Calculated properties

Formula; Symmetry; Case; Functional; Remark; Result; lab value
gas-phase reaction ZnMe(vinyl) → ZnMe + vinyl; -; -; ωB97M(2)//PBE0-D3(BJ); not checked against measurements; bond dissociation enthalpy at 298 K 346.6 kJ/mol; -
regular Ge-O bond near the interface of GeO2 on Ge(001); -; 1.4 Å into the amorphous GeO2 from interface 1, total charge 0, reaction: Ge-O + HF → Ge-F + H-O; r²SCAN + harmonic transition-state theory; "one path at one site in one model; may include a change elsewhere in the stack; the bonds that change differ from those named; more than one step, with one saddle converged; the reactants have a lower arrangement; only H's modes are counted, with one too many at the saddle; no tunnelling; not checked against measurements"; "kinetic isotope effect on the forward rate, hydrogen over deuterium (at 125 °C) 1.0; kinetic isotope effect on the forward rate, hydrogen over deuterium (at 400 °C) 1.0"; -
aqueous cleavage of the Si-O bond of Si(OH)3-OB(OH)3⁻ (a cluster model of borosilicate glass) by water (helped by H3PO4); -; microsolvated by 3 extra waters, 1 mol/L etchant, associative route; ωB97M-V/SMD//B3LYP-D4; "this method missed its lab check; the change with temperature is unreliable"; "Gibbs energy barrier at 80 °C (largest rise from the reactants or any minimum reached first) 75.9 kJ/mol; log10 of the Eyring rate per bond in s⁻¹ (80 °C, 1 mol/L of etchant) 1.6; Gibbs energy barrier at 160 °C (largest rise from the reactants or any minimum reached first) 89.4 kJ/mol; log10 of the Eyring rate per bond in s⁻¹ (160 °C, 1 mol/L of etchant) 2.2"; -
the gas-phase reaction TiHBr3 → TiBr2 + HBr; -; -; ωB97M-V//PBE0-D3(BJ); "not checked against measurements; the functionals disagree widely; spin-contaminated; the products need a change of spin"; "activation enthalpy at 298 K (one step) 188.1 kJ/mol; Gibbs energy of activation at 298 K and 1 bar (one step) 180 kJ/mol; Gibbs energy of activation at 500 K and 1 bar (one step) 176 kJ/mol; Gibbs energy of activation at 700 K and 1 bar (one step) 172 kJ/mol"; -
ordered Hf0.5Zr0.5O2; Pc; Ga–vacancy defect pair (Ga_{Hf}–V_{O}), ferroelectric orthorhombic phase with alternating (001) planes of Hf and Zr, q = +1, at the O site neighboring 2 Hf at 2.04–2.14 Å and 1 Zr at 2.17 Å; r2SCAN; such values missed their lab check; "initial-state O 1s binding-energy shift from the perfect crystal (one atom 4.0 Å from the defect's centre, the lower in value of 2 sorts there) 0.14 eV; initial-state O 1s binding-energy shift from the perfect crystal (one atom 4.0 Å from the defect's centre, the higher in value of 2 sorts there) 0.31 eV; initial-state O 1s binding-energy shift from the perfect crystal (one atom 5.0 Å from the defect's centre) 0.51 eV"; -
YCuP2; P4/nmm; at the r2SCAN equilibrium geometry; r²SCAN + spin-orbit coupling; -; "ballistic conductance per area (across the (001) plane) 0.0892 ×10¹⁵ S/m²; ballistic conductance per area (across the (100) plane) 0.521 ×10¹⁵ S/m²; ballistic conductance per area (across the (110) plane) 0.449 ×10¹⁵ S/m²; ballistic conductance per area (across the (101) plane) 0.488 ×10¹⁵ S/m²; ballistic conductance per area (across the (111) plane) 0.435 ×10¹⁵ S/m²"; -
the reaction CCC* → C2* + C* on Si-terminated TaSi2(10-12); -; -; rev-vdW-DF2; "not checked against measurements; the surface itself rearranges"; reaction energy (each species adsorbed separately) 0.87 eV; -
Cl substituting for Al at the Σ11 (113)[1-10] symmetric tilt grain boundary in L12 Al3Sc; -; substituting for Al 1.4 Å from the boundary plane, one solute atom per 1.11 nm²; r2SCAN; not checked against measurements; segregation energy from a substitutional site in bulk Al3Sc (negative if bound) -0.80 eV; -
splitting of a free CrO2Cl molecule into neutral CrO2 and Cl fragments; -; -; B2GP-PLYP-D3(BJ)//ωB97X-D3(BJ); "not checked against measurements; the double hybrid and the other functionals disagree; spin-contaminated"; bond dissociation energy at 0 K 2.08 eV; -
cyclo[C(CH2CH3)CH2CH2CH2CH] adsorbate on IrSi(011) with Si termination (axes b < a < c); -; -; rev-vdW-DF2; -; "zero-point energy change on adsorption 0.02 eV; net Bader charge on the adsorbate -1.14 e; work function change on adsorption (one adsorbate per 1.57 nm²) -0.26 eV; highest harmonic wavenumber of the adsorbate 3002 cm-1"; -
antipolar orthorhombic (Pbca) ZrO2 doped with 18.8 cat.% Sn; -; fully relaxed, single Zr26Sn6O64 SQS; r²SCAN+rVV10; not checked against measurements; "shortest edge of the pseudocubic cell 5.026 Å; middle edge of the pseudocubic cell 5.078 Å; longest edge of the pseudocubic cell 5.245 Å"; -
anatase polymorph of TiO2 with 2 Al and 1 Mo incorporated substitutionally at Ti sites for every 8 formula units; -; stress-free Cm phase, most stable arrangement tested, ideal anatase frame with a ≤ b; PBEsol; "not checked against measurements; includes local shifts around the defects"; "mean polar displacement of Ti along a 0.000 Å; mean polar displacement of Ti along b 0.015 Å; mean polar displacement of Ti along c 0.032 Å; ionic polarization from formal charges 1.9 μC/cm²"; -
Si-terminated C49-TiSi2(021) slab (cell edges a < c < b) with adsorbed SiH2Br2; -; -; rev-vdW-DF2; some starts fell apart, so it may be short-lived; "zero-point energy change on adsorption 0.01 eV; net Bader charge on the adsorbate -0.01 e; work function change on adsorption (one adsorbate per 1.36 nm²) -0.22 eV; highest harmonic wavenumber of the adsorbate 2204 cm-1"; -
initially bare W(110), after adsorbing 28.3 O per nm²; -; 0.85 nm² cell; r²SCAN+rVV10; a rebuilt layer, which a real surface needn't reach; number of broken back bonds in the cell 20; -
cyclo[CH(Si)CHCHCHCH] adsorbed on Sc/Si-terminated ScSi(010) (axes c < a < b); -; -; RPBE//rev-vdW-DF2; "the same calculation in rev-vdW-DF2 missed its lab check; some starts fell apart, so it may be short-lived"; formation energy (against SiH4(g), CH4(g) and H2(g)) 6.35 eV; -
the reaction cyclo[C(C(C)(CH))CHCHC(CH2)CHCH]* + O* → cyclo[C(C(C)2)CHCHC(CH2)CHCH]* + OH* on Ru(0001); -; -; harmonic transition-state theory on r²SCAN+rVV10//rev-vdW-DF2; the same calculation in rev-vdW-DF2 missed its lab check on barriers; "log10 of the forward rate constant in s⁻¹ (200 °C, per site at unit coverages) -3.5; log10 of the forward rate constant in s⁻¹ (300 °C, per site at unit coverages) -0.5; log10 of the forward rate constant in s⁻¹ (400 °C, per site at unit coverages) 1.6; log10 of the backward rate constant in s⁻¹ (300 °C, per site at unit coverages) 4.7"; -
Pt2Ga3; P-3m1; -; r2SCAN; -; "lattice constant a 4.245 Å; lattice constant c 5.242 Å"; a = 4.22, c = 5.17 Å (D5_13)
amorphous Al2O3 with 7.2 OH/nm²; -; HCOOH adsorbed, supercell area of 1.11 nm²; r²SCAN+rVV10; "includes a surface proton's move; one patch of a glass that a learned potential made; the slab has a lower form"; "change in the cell's dipole moment on adsorption (positive if its positive end points outward) 0.09 e Å; zero-point correction to the adsorption energy 0.04 eV; harmonic entropy of adsorption (250 °C, 1 bar) -177 J/(mol K)"; -
gaseous ZrOF2; -; name: difluorooxozirconium; binary-encounter-Bethe (BEB) theory on Hartree-Fock orbitals with an ωB97M-V threshold; "not checked against measurements; Hartree-Fock's electronic state may differ from DFT's"; "electron-impact ionization rate coefficient (Maxwellian electrons, kT = 2 eV) 8.4e-17 m³/s; electron-impact ionization rate coefficient (Maxwellian electrons, kT = 3 eV) 8.3e-16 m³/s; electron-impact ionization rate coefficient (Maxwellian electrons, kT = 5 eV) 6.4e-15 m³/s; electron-impact ionization rate coefficient (Maxwellian electrons, kT = 10 eV) 3.9e-14 m³/s"; -
Si(100)-(2×1), with one H on each dimer atom; -; reaction SnCl4 → SnCl3* + Cl*, 1.18 nm² cell; rev-vdW-DF2//r²SCAN+rVV10; r2SCAN+rVV10 missed its lab check on barriers; "activation barrier (from the adsorbed state) 1.51 eV; transition-state energy (relative to the separated reactants) 1.15 eV"; -
third activated complex formed as HCl breaks the Si–N bond of Si(NH2)2F-NHSiH3 (a cluster mimicking silicon nitride) in aqueous solution; -; "3 further explicit waters, etchant at 1 mol/L, its parts already together, associative path; at this point: H transfer"; B3LYP-D4/C-PCM; -; "Si-N distance (bond to the leaving group) 1.808 Å; magnitude of the imaginary frequency 858 cm-1"; -
a-HfO2 on a-InGaZn4O7; -; "Ga atom (bonded to 3 O at 1.86 to 1.90 Å and 1 N at 1.96 Å; bonded to the added N; 0.3 Å into the amorphous InGaZn4O7 from the interface) at an O vacancy with added NH (charge +4; 0.4 Å into the amorphous InGaZn4O7 from the interface) in a stack"; PBEsol ΔSCF on HSE06 geometries; "atoms' shifts narrowly missed their lab check; one small model of the interface; includes a wider rearrangement of the stack; atoms move off their sites; the passivant doesn't stay bonded at the defect"; "core-level Ga 2p binding-energy shift (relative to the same atom without the defect) 0.51 eV; initial-state part of the Ga 2p shift (relative to the same atom without the defect) 0.73 eV; final-state (screening) part of the Ga 2p shift (relative to the same atom without the defect) -0.22 eV"; -
tetragonal (P42/nmc) phase of HfO2 doped with Fe on 18.8% of cation sites, with 4.69% of the O sites vacant for charge compensation; -; fully relaxed, single Hf26Fe6O61 SQS; LDA; "the same calculation in r2SCAN+rVV10 missed its lab check; the tetragonal cell is distorted, and is tetragonal only on average"; energy relative to the polar Pca21 phase -26.8 meV per formula unit; -
InGaZnO4 with an amorphous structure; -; "O atom (neighbours Zn at 1.90 Å (which has 4 O), Zn at 1.94 Å (4 O), Zn at 1.98 Å (4 O), In at 2.12 Å (4 O); 2.99 Å from the defect) at an O vacancy (charge +1; the missing O was bonded to 3 In; nearest metals In at 1.9 Å, In at 2.0 Å, In at 2.2 Å, Zn at 3.1 Å and In at 3.2 Å)"; HSE06 on r²SCAN geometries; "a learned potential made the glass; it may ionize in a larger cell; this form is never the stable one in HSE06"; "net s spin on the atom (in its PAW sphere) 0.009 electrons; net p spin on the atom (in its PAW sphere) 0.067 electrons"; -